First-principles data

Formula, Space group, System, Functional, Remark, Formation energy [eV]
TiSn3S5Se3, "P1, #1", "neutral vacancy on the Se sublattice (site 1 of 3), vs. pure elements, 24 atoms/cell", r²SCAN, doubtful: it includes the strain energy of another functional's geometry, 1.23
InSe2, -, "neutral vacancy on the Se sublattice (next to 3 In) in a sheet, 24-atom cell, In-rich growth conditions", MS0, doubtful: it includes the strain energy of another functional's geometry, 1.41
NbMo3As6, "Cm, #8", "neutral Nb-on-Mo antisite (next to 6 As), vs. pure elements, 30 atoms/cell", optB88-vdW, doubtful: it includes the strain energy of another functional's geometry, -0.33
NaBa3Nb2O9, "P-3m1, #164", "neutral vacancy on the O sublattice (next to 2 Nb), vs. pure elements, 30 atoms/cell", SevenNet-0 (machine-learned potential), -, 0.08
Ni5InTe, "P4/mmm, #123", "neutral vacancy on the In sublattice, vs. pure elements, 28 atoms/cell", PBEsol, -, 2.64
Ti8C3N4, C2/m, "neutral Ti vacancy (next to 3 C and 2 N), 30-atom cell, from the pure elements", OFR2, doubtful: it includes the strain energy of another functional's geometry, 5.27
YSc2In3N6, "P4/mmm, #123", "neutral vacancy on the In sublattice (site 1 of 2), vs. pure elements, 48 atoms/cell", PET-OMat-S (machine-learned potential), -, 3.76
PtPbAsO6, P312, "neutral Pb interstitial, 27-atom cell, from the pure elements", PBEsol, -, 0.69
Mg2Pt3Ga2, "R-3m, #166", "neutral C in an interstitial position, vs. pure elements, 28 atoms/cell", HSE06, doubtful: it includes the strain energy of another functional's geometry, 4.03
Hf2ZrSnSe8, "P2/m, #10", "neutral Sn-on-Hf antisite (site 2 of 2), vs. pure elements, 24 atoms/cell", MACE-MPA-0 (machine-learned potential), doubtful: it includes the strain energy of another functional's geometry, 3.32
B2 WMo, -, "neutral Mo-on-W antisite, 32-atom cell, Mo-rich growth conditions", PET-MAD-S 1.6 (machine-learned potential), -, -0.03
ZrWN, "P4/nmm, #129", "neutral N interstitial, vs. pure elements, 24 atoms/cell", HSE06, doubtful: it includes the strain energy of another functional's geometry, -3.24
Ba3CaTe4, P2/c, "neutral Ba vacancy (site 2 of 3), 32-atom cell, from the pure elements", HSE06, doubtful: it includes the strain energy of another functional's geometry, 6.85
WMo5N6, "R32, #155", "neutral vacancy on the Mo sublattice (site 3 of 3), vs. pure elements, 48 atoms/cell", r²SCAN+SOC, -, -1.23
Ti2AlC, "R-3m, #166", "neutral vacancy on the Al sublattice, vs. pure elements, 28 atoms/cell", HSE06, doubtful: it includes the strain energy of another functional's geometry, 2.50
Pd6NiAg, "P4/mmm, #123", "neutral vacancy on the Pd sublattice (next to 4 Ag and 8 Pd), vs. pure elements, 32 atoms/cell", PBEsol, -, 1.23
Ti4AuC2As, "P-6m2, #187", "neutral As-on-Au antisite, vs. pure elements, 32 atoms/cell", HSE06, doubtful: it includes the strain energy of another functional's geometry, -0.85
Al2SSe2, "Imm2, #44", "neutral S interstitial, vs. pure elements, 45 atoms/cell", LDA, doubtful: it includes the strain energy of another functional's geometry, 0.32
Sr2HfSnO6, "P2_1/c, #14", "neutral vacancy on the Sr sublattice, vs. pure elements, 40 atoms/cell", LDA, doubtful: it includes the strain energy of another functional's geometry, 10.04
Zr6SnBi2, "P31m, #157", "neutral vacancy on the Zr sublattice (11-fold site), vs. pure elements, 27 atoms/cell", LDA, doubtful: it includes the strain energy of another functional's geometry, 2.19
Ca3YHf2As6, "C2/m, #12", "neutral vacancy on the Ca sublattice (site 2 of 2), vs. pure elements, 36 atoms/cell", r²SCAN, -, 5.00
TiTaCu, "P4/nmm, #129", "neutral vacancy on the Ti sublattice, vs. pure elements, 24 atoms/cell", r²SCAN, -, 3.15
TiRh2Ni, "P4/mmm, #123", "neutral Ni-on-Rh antisite, vs. pure elements, 32 atoms/cell", r²SCAN, -, 0.38
SnTe (tin(II) telluride), "P-3m1, #164", "neutral vacancy on the Sn sublattice, 36-atom cell, Te-rich growth conditions", r²SCAN+SOC, doubtful: it includes the strain energy of another functional's geometry, -0.80
MgAl2Se4, "I-4, #82", "neutral vacancy on the Al sublattice (site 1 of 2), vs. pure elements, 35 atoms/cell", PBEsol, -, 4.93
Sc3Si5, "P31m, #157", "neutral H in an interstitial position, 24-atom cell, Sc-rich growth conditions", AM05, doubtful: it includes the strain energy of another functional's geometry, 0.17
ZrNbSb, Pnma, "neutral Nb vacancy, 24-atom cell, from the pure elements", SevenNet-0 (machine-learned potential), -, 0.62
SnGeSi4, P-3m1, "neutral Ge interstitial, 36-atom cell, from the pure elements", HSE06, doubtful: it includes the strain energy of another functional's geometry, 3.26
ScAgTe2, "P-42_1m, #113", "neutral vacancy on the Te sublattice, vs. pure elements, 32 atoms/cell", r²SCAN+D3(BJ), -, 2.62
TaTi3Si2Ge2, "Pmm2, #25", "neutral Ta-on-Ge antisite (site 1 of 2), vs. pure elements, 32 atoms/cell", PBEsol, -, 1.05
In2GaAl3Sb6, "P3m1, #156", "neutral Ga interstitial, vs. pure elements, 36 atoms/cell", r²SCAN, doubtful, 2.04
Pb8Se3Te5, "Pmm2, #25", "neutral vacancy on the Te sublattice (site 2 of 3), vs. pure elements, 32 atoms/cell", r²SCAN, -, 2.25